Formula & Symmetry & Theory & Magnetization M [μ_B/atom] \\
\hline
gadolinium platinum germanide (Gd$_6$Pt$_{13}$Ge$_4$) & #229 & PBE+U & 1.85 \\
Bi2Ni2Ga2O9 & Pbam & r²SCAN & 0.13 \\